Computed values

With DFT-r2SCAN, we obtain for Hf4CuAu in P4/mmm an imaginary dielectric function ε2 (interband only) at 3 eV of 20 and an imaginary dielectric function ε2 (interband only) at 5 eV of 8.0.

With DFT-r2SCAN, we obtain for TiMnAs in P-62m an imaginary dielectric function ε2 (interband only) at 3 eV of 12 and an imaginary dielectric function ε2 (interband only) at 5 eV of 8.7.

With DFT-r2SCAN, we obtain for Sc3Ir2Ag in P4/mmm an imaginary dielectric function ε2 (interband only) at 0.5 eV of 63, an imaginary dielectric function ε2 (interband only) at 0.75 eV of 43, an imaginary dielectric function ε2 (interband only) at 1 eV of 47, an imaginary dielectric function ε2 (interband only) at 1.25 eV of 37, an imaginary dielectric function ε2 (interband only) at 1.5 eV of 21 and an imaginary dielectric function ε2 (interband only) at 2 eV of 11.

With DFT-r2SCAN, we obtain for NbCuGe in Pnma an imaginary dielectric function ε2 (interband only) at 0.5 eV of 73, an imaginary dielectric function ε2 (interband only) at 0.75 eV of 50, an imaginary dielectric function ε2 (interband only) at 1 eV of 33, an imaginary dielectric function ε2 (interband only) at 1.25 eV of 29, an imaginary dielectric function ε2 (interband only) at 1.5 eV of 22 and an imaginary dielectric function ε2 (interband only) at 2 eV of 21.

Calculations on Sc3CuAg2 in P4/mmm with DFT-r2SCAN yield an imaginary dielectric function ε2 (interband only) at 0.5 eV of 75, an imaginary dielectric function ε2 (interband only) at 0.75 eV of 24, an imaginary dielectric function ε2 (interband only) at 1 eV of 9.9, an imaginary dielectric function ε2 (interband only) at 1.25 eV of 8.2, an imaginary dielectric function ε2 (interband only) at 1.5 eV of 7.1 and an imaginary dielectric function ε2 (interband only) at 2 eV of 6.6.

With DFT-r2SCAN, we obtain for Mg2Pd2Au3 in C2/m an imaginary dielectric function ε2 (interband only) at 3 eV of 8.0 and an imaginary dielectric function ε2 (interband only) at 5 eV of 4.8.

Calculations on o-MoRuP with DFT-r2SCAN yield an imaginary dielectric function ε2 (interband only) at 0.5 eV of 39, an imaginary dielectric function ε2 (interband only) at 0.75 eV of 36, an imaginary dielectric function ε2 (interband only) at 1 eV of 29, an imaginary dielectric function ε2 (interband only) at 1.25 eV of 33, an imaginary dielectric function ε2 (interband only) at 1.5 eV of 36 and an imaginary dielectric function ε2 (interband only) at 2 eV of 33.

Calculations on La2Pt2Sn in P4/mbm with DFT-r2SCAN yield an imaginary dielectric function ε2 (interband only) at 0.5 eV of 91, an imaginary dielectric function ε2 (interband only) at 0.75 eV of 40, an imaginary dielectric function ε2 (interband only) at 1 eV of 34, an imaginary dielectric function ε2 (interband only) at 1.25 eV of 24, an imaginary dielectric function ε2 (interband only) at 1.5 eV of 18 and an imaginary dielectric function ε2 (interband only) at 2 eV of 12.